First-principles data

According to LDA, tetragonal Al$_2$CoTi (P4/mmm, #123) has a volume of 13.2 A^3/atom.